DFT results

| compound | space group | system | functional | result |
|---|---|---|---|---|
| InGaSSe | #160 | ε$_{biax}$ = +1.6% in the (0001) plane | PBE+D3(BJ) | energy relative to the unstrained structure 3.665 meV/atom; average in-plane stress (tensile positive) 1.492 GPa |
| AgCuAl$_2$ | #10 | ε$_{biax}$ = +2.4% in the (001) plane | PET-OMAD-S (machine-learned potential) | energy relative to the unstrained structure 7.993 meV/atom; average in-plane stress (tensile positive) 3.338 GPa |
| AuGaTe$_2$ | #129 | ε$_{biax}$ = +1.5% in the (001) plane | MACE-MPA-0 (machine-learned potential) | energy relative to the unstrained structure 4.160 meV/atom; average in-plane stress (tensile positive) 1.698 GPa |
| Ti$_6$NbN$_7$ | #166 | -2.25% [0001] uniaxial strain | PET-MAD-S 1.6 (machine-learned potential) | energy relative to the unstrained structure 4.170 meV/atom; longitudinal stress in uniaxial tension (+) or compression (−) -6.175 GPa |
| MnCoPt | I4mm | +1.5% biaxial strain in the (100) plane | SevenNet-0 (machine-learned potential) | energy relative to the unstrained structure -0.322 meV/atom; average in-plane stress (tensile positive) 0.015 GPa |
| HgIn | #166 | ε$_{biax}$ = -2.4% in the (0001) plane | PET-OMAD-S (machine-learned potential) | energy relative to the unstrained structure 3.804 meV/atom; average in-plane stress (tensile positive) -0.842 GPa |
| half-Heusler TiPtGe | #216 | ε$_{biax}$ = +0.8% in the (001) plane | PET-MAD-S 1.6+D3(BJ) (machine-learned potential) | energy relative to the unstrained structure 1.370 meV/atom; average in-plane stress (tensile positive) 1.635 GPa |
| Nb$_2$Cr$_2$CN | #99 | +3% [100] uniaxial strain, lateral dimensions fixed | PET-OMAD-S (machine-learned potential) | energy relative to the unstrained structure 12.18 meV/atom; longitudinal stress in uniaxial tension (+) or compression (−) 11.23 GPa |
| Ga$_3$AlP$_3$As | #8 | -1.5% [010] uniaxial strain | MACE-MPA-0 (machine-learned potential) | energy relative to the unstrained structure 1.750 meV/atom; longitudinal stress in uniaxial tension (+) or compression (−) -1.739 GPa |
| Ti$_5$C$_2$N$_3$ | #139 | -3% [001] uniaxial strain | GFN1-xTB (tight binding) | energy relative to the unstrained structure 9.147 meV/atom; longitudinal stress in uniaxial tension (+) or compression (−) -10.80 GPa |
| tetragonal calcium titanate | #140 | ε$_{biax}$ = +1% in the (001) plane | DFT-PBE | energy relative to the unstrained structure 2.010 meV/atom; average in-plane stress (tensile positive) 2.858 GPa |
| PbSi$_2$C$_3$ | #186 | ε$_{biax}$ = -3% in the (11$\bar{2}$0) plane | PET-OMat-S (machine-learned potential) | energy relative to the unstrained structure 27.76 meV/atom; average in-plane stress (tensile positive) -11.39 GPa |